Simulation summary

the Σ55 (9-52)[11-2] symmetric tilt grain boundary in fcc Cu by PBEsol + Landauer transport (remark: the same calculation in r2SCAN missed its lab check) → specific resistance 0.109 fΩ m², mean electron reflection probability 11.2 %, Landauer conductance per area 1.023 ×10¹⁵ S/m²
the fcc Ir(111) / 6.9 Si atoms per nm² / fcc Ir(111) junction, listed from the bottom up, close-packed rows parallel, the two leads aligned by PBEsol + spin-orbit coupling + Landauer transport (remark: the same calculation in r2SCAN missed its lab check on sharp joins of pure metals; an idealized interface) → specific resistance 0.679 fΩ m², mean electron reflection probability 55.2 %, Landauer conductance per area 0.8118 ×10¹⁵ S/m²
(11-20) boundary between twin-related grains of WC-type MoP by PBEsol + Landauer transport (remark: the same calculation in r2SCAN missed its lab check on pure metals' clean boundaries) → specific resistance 5.82 fΩ m², mean electron reflection probability 78.3 %, Landauer conductance per area 0.1346 ×10¹⁵ S/m²
fcc Al(111) / one sheet of graphene / fcc Al(111) junction, listed from the bottom up, matched at 3:4:3 surface cells, strained by up to 0.2%, each crystal's close-packed rows turned from the last one's by 30° then 30°, the two leads twinned, taking the sheet's zigzag rows by LAK + Landauer transport (remark: the same calculation in r2SCAN missed its lab check on sharp joins of pure metals; an idealized interface) → specific resistance 58.7 fΩ m², mean electron reflection probability 98.8 %, Landauer conductance per area 0.01682 ×10¹⁵ S/m²
Σ51 (772)[1-10] symmetric tilt grain boundary in bcc W by LAK + Landauer transport (remark: the same calculation in r2SCAN missed its lab check) → specific resistance 2.10 fΩ m², mean electron reflection probability 59.9 %, Landauer conductance per area 0.2849 ×10¹⁵ S/m²
rock-salt TaC(001) barrier layer of 4 atomic planes between fcc Cu(111) leads, listed from the bottom up, matched at 9:5:9 surface cells, strained by up to 1.3%, each crystal's close-packed rows turned from the last one's by 16° then 16°, the two leads aligned by PBEsol + Landauer transport (remark: the same calculation in r2SCAN missed its lab check on sharp joins of pure metals; an idealized interface) → specific resistance 1.99 fΩ m², mean electron reflection probability 68.9 %, Landauer conductance per area 0.3465 ×10¹⁵ S/m²
(31-41) twin boundary in WC-type WC by LAK + Landauer transport (remark: the same calculation in r2SCAN missed its lab check on pure metals' clean boundaries) → specific resistance 8.94 fΩ m², mean electron reflection probability 64.7 %, Landauer conductance per area 0.07235 ×10¹⁵ S/m²
the Σ11 (113)[1-10] symmetric tilt grain boundary in fcc Au by PBEsol + spin-orbit coupling + Landauer transport (remark: the same calculation in r2SCAN missed its lab check) → specific resistance 0.0829 fΩ m², mean electron reflection probability 6.77 %, Landauer conductance per area 0.8171 ×10¹⁵ S/m²
hcp-Hf (31-44) twin GB by LAK + Landauer transport (remark: the same calculation in r2SCAN missed its lab check) → specific resistance 2.40 fΩ m², mean electron reflection probability 55.2 %, Landauer conductance per area 0.2306 ×10¹⁵ S/m²
(20-23)[1-210] STGB in hcp Zr by r2SCAN + Landauer transport (remark: this method missed its lab check) → specific resistance 2.50 fΩ m², mean electron reflection probability 56.9 %, Landauer conductance per area 0.2278 ×10¹⁵ S/m²
bcc-W(110)/Ru2Al3(110) (Os2Al3 structure) heterointerface, listed from the bottom up, matched at 13:3 surface cells, strained by up to 2%, each crystal's close-packed rows turned from the last one's by 1° by PBEsol + spin-orbit coupling + Landauer transport (remark: the same calculation in r2SCAN missed its lab check on sharp joins of pure metals; an idealized interface) → specific resistance 2.92 fΩ m², mean electron reflection probability (incident from the lower W) 70.9 %, mean electron reflection probability (incident from the upper Ru2Al3) 57.0 %, Landauer conductance per area 0.2188 ×10¹⁵ S/m²
asymmetric 51.7° grain boundary (6 -8 5)/(2 0 -1) (Σ25) in bcc Mo by LAK + Landauer transport (remark: the same calculation in r2SCAN missed its lab check) → specific resistance 1.00 fΩ m², mean electron reflection probability (incident from the (6 -8 5) grain) 53.6 %, mean electron reflection probability (incident from the (2 0 -1) grain) 53.9 %, Landauer conductance per area 0.5357 ×10¹⁵ S/m²
Σ27 (115)[1-10] symmetric tilt grain boundary in CsCl-type RhAl by LAK + Landauer transport (remark: the same calculation in r2SCAN missed its lab check on pure metals' clean boundaries) → specific resistance 5.09 fΩ m², mean electron reflection probability 69.2 %, Landauer conductance per area 0.1360 ×10¹⁵ S/m²
the bcc Mo(110) / about 7 Å of melt-quenched Mo2O5 / bcc Mo(110) junction, the lowest in energy of 3 small samples, listed from the bottom up, close-packed rows parallel by PBEsol + Landauer transport (remark: the same calculation in r2SCAN missed its lab check on sharp joins of pure metals; a learned potential made the glass; the film has reacted with the leads; its magnetic state is unsure) → specific resistance 5.17 fΩ m², mean electron reflection probability 86.1 %, Landauer conductance per area 0.1666 ×10¹⁵ S/m²
bcc Mo(110) / B32 LiAl(110) junction, listed from the bottom up, matched at 4:1 surface cells, strained by up to 0.3%, close-packed rows parallel by LAK + Landauer transport (remark: the same calculation in r2SCAN missed its lab check on sharp joins of pure metals; an idealized interface; sensitive to the cell, as the crystal has few channels) → specific resistance 19.4 fΩ m², mean electron reflection probability (incident from the lower Mo) 96.1 %, mean electron reflection probability (incident from the upper LiAl) 71.3 %, Landauer conductance per area 0.04315 ×10¹⁵ S/m²
MnP-type PtSi(010) / O (3 atoms/nm²) / MnP-type PtSi(010) stack, listed from the bottom up, close-packed rows parallel by PBEsol + spin-orbit coupling + Landauer transport (remark: the same calculation in r2SCAN missed its lab check on sharp joins of pure metals; an idealized interface; a lower structure may exist) → specific resistance 2.40 fΩ m², mean electron reflection probability 49.1 %, Landauer conductance per area 0.2045 ×10¹⁵ S/m²
the Σ3 (111)[1-10] symmetric tilt grain boundary in L12 Al3Sc by PBEsol + Landauer transport (remark: the same calculation in r2SCAN missed its lab check on pure metals' clean boundaries) → specific resistance 0.722 fΩ m², mean electron reflection probability 28.3 %, Landauer conductance per area 0.3924 ×10¹⁵ S/m²
fcc Cu(111) – a-TaN – fcc Cu(111) junction, a-TaN melt-quenched and about 5 Å thick, the lowest in energy of 3 small samples, listed from the bottom up, close-packed rows parallel, the two leads aligned by PBEsol + Landauer transport (remark: the same calculation in r2SCAN missed its lab check on sharp joins of pure metals; a learned potential made the glass; the film has reacted with the leads) → specific resistance 1.98 fΩ m², mean electron reflection probability 68.8 %, Landauer conductance per area 0.3477 ×10¹⁵ S/m²
the fcc Ir(111) / about 10 Å of melt-quenched W2C / fcc Ir(111) junction, the lowest in energy of 3 small samples, listed from the bottom up, close-packed rows parallel, the two leads aligned by PBEsol + spin-orbit coupling + Landauer transport (remark: the same calculation in r2SCAN missed its lab check on sharp joins of pure metals; a learned potential made the glass) → specific resistance 2.80 fΩ m², mean electron reflection probability 83.5 %, Landauer conductance per area 0.2985 ×10¹⁵ S/m²
the hcp Ru(0001) / C54 TiSi2(001) junction, listed from the bottom up, matched at 3:1 surface cells, strained by up to 1%, close-packed rows parallel, with a the shortest axis and c the longest by LAK + Landauer transport (remark: the same calculation in r2SCAN missed its lab check on sharp joins of pure metals; an idealized interface) → specific resistance 1.67 fΩ m², mean electron reflection probability (incident from the lower Ru) 79.5 %, mean electron reflection probability (incident from the upper TiSi2) 35.9 %, Landauer conductance per area 0.3451 ×10¹⁵ S/m²
sigma-17 [001] symmetric tilt boundary on (410) in face-centred cubic Al by r2SCAN + Landauer transport (remark: this method missed its lab check) → specific resistance 0.323 fΩ m², mean electron reflection probability 31.9 %, Landauer conductance per area 0.9886 ×10¹⁵ S/m²
Ru(0001)/TiN(111)/Ru(0001) junction with an 15-atomic-plane, N-terminated rock-salt TiN spacer between hcp Ru electrodes, listed from the bottom up, matched at 9:7:9 surface cells, strained by up to 1.6%, each crystal's close-packed rows turned from the last one's by 19° then 19° by PBEsol + Landauer transport (remark: the same calculation in r2SCAN missed its lab check on sharp joins of pure metals; an idealized interface) → specific resistance 2.05 fΩ m², mean electron reflection probability 77.7 %, Landauer conductance per area 0.3793 ×10¹⁵ S/m²
fcc Cu(111) / L12 Al3Sc(111) junction, listed from the bottom up, matched at 16:3 surface cells, strained by up to 0.5%, each crystal's close-packed rows turned from the last one's by 30° by r2SCAN + Landauer transport (remark: this method missed its lab check on sharp joins of pure metals; an idealized interface) → specific resistance 1.59 fΩ m², mean electron reflection probability (incident from the lower Cu) 69.8 %, mean electron reflection probability (incident from the upper Al3Sc) 37.3 %, Landauer conductance per area 0.3363 ×10¹⁵ S/m²
the Σ75 (7-51)[11-2] symmetric tilt grain boundary in fcc Ag by r2SCAN + Landauer transport (remark: this method missed its lab check; a lower structure may exist) → specific resistance 0.0633 fΩ m², mean electron reflection probability 5.38 %, Landauer conductance per area 0.8507 ×10¹⁵ S/m²
hcp Ru(10-10) / hcp Ru(10-10) interface with 6.9 O atoms per nm² inserted, listed from the bottom up, close-packed rows parallel by PBEsol + Landauer transport (remark: the same calculation in r2SCAN missed its lab check on sharp joins of pure metals; an idealized interface) → specific resistance 0.695 fΩ m², mean electron reflection probability 49.5 %, Landauer conductance per area 0.7116 ×10¹⁵ S/m²
W2N (fcc metal with ordered N in half of its octahedral holes)(001) / fcc Rh(111) junction, listed from the bottom up, matched at 5:15 surface cells, strained by up to 1.5%, each crystal's close-packed rows turned from the last one's by 4° by PBEsol + spin-orbit coupling + Landauer transport (remark: the same calculation in r2SCAN missed its lab check on sharp joins of pure metals; an idealized interface; may not be converged) → specific resistance 2.22 fΩ m², mean electron reflection probability (incident from the lower W2N) 54.9 %, mean electron reflection probability (incident from the upper Rh) 85.5 %, Landauer conductance per area 0.3162 ×10¹⁵ S/m²
bcc Mo(110) / 4 atomic planes of hcp Ti(0001) / hcp Ru(0001) junction, listed from the bottom up, matched at 11:10:12 surface cells, strained by up to 3.6%, each crystal's close-packed rows turned from the last one's by 0° then 28° by PBEsol + Landauer transport (remark: the same calculation in r2SCAN missed its lab check on sharp joins of pure metals; an idealized interface) → specific resistance 2.46 fΩ m², mean electron reflection probability (incident from the lower Mo) 73.9 %, mean electron reflection probability (incident from the upper Ru) 81.1 %, Landauer conductance per area 0.3156 ×10¹⁵ S/m²
the Σ5 (310)[001] symmetric tilt grain boundary in CsCl-type RuAl by LAK + Landauer transport (remark: the same calculation in r2SCAN missed its lab check on pure metals' clean boundaries) → specific resistance 2.56 fΩ m², mean electron reflection probability 76.9 %, Landauer conductance per area 0.3005 ×10¹⁵ S/m²
fcc Rh(111)/hcp Ti(0001)/fcc Rh(111) junction with 2 atomic layers of Ti, listed from the bottom up, matched at 16:13:16 surface cells, strained by up to 1%, each crystal's close-packed rows turned from the last one's by 14° then 14°, the two leads twinned by PBEsol + Landauer transport (remark: the same calculation in r2SCAN missed its lab check on sharp joins of pure metals; an idealized interface; a lower structure may exist) → specific resistance 1.25 fΩ m², mean electron reflection probability 73.5 %, Landauer conductance per area 0.5875 ×10¹⁵ S/m²
the (112)[1-10] symmetric tilt grain boundary in C11b MoSi2 by PBEsol + Landauer transport (remark: the same calculation in r2SCAN missed its lab check on pure metals' clean boundaries; sensitive to the cell, as the crystal has few channels) → specific resistance 13.6 fΩ m², mean electron reflection probability 66.3 %, Landauer conductance per area 0.04873 ×10¹⁵ S/m²
Cu(111)/Ta(110)/Cu(111) heterostructure (fcc/bcc/fcc, 4 atomic planes of Ta), listed from the bottom up, matched at 14:10:14 surface cells, strained by up to 2.1%, each crystal's close-packed rows turned from the last one's by 9° then 9°, the two leads twinned by r2SCAN + Landauer transport (remark: this method missed its lab check on sharp joins of pure metals; an idealized interface) → specific resistance 1.41 fΩ m², mean electron reflection probability 61.1 %, Landauer conductance per area 0.4347 ×10¹⁵ S/m²
CsCl-type NiAl(110) / B (6.9 atoms/nm²) / CsCl-type NiAl(110) stack, listed from the bottom up, close-packed rows parallel by PBEsol + Landauer transport (remark: the same calculation in r2SCAN missed its lab check on sharp joins of pure metals; an idealized interface; a lower structure may exist) → specific resistance 0.655 fΩ m², mean electron reflection probability 40.3 %, Landauer conductance per area 0.6155 ×10¹⁵ S/m²